Q: What does r2SCAN+rVV10 give for PdSe2Te3 (Cm, monoclinic) (non-spin-polarized)?
A: The volume is 25.7 Å³ per atom.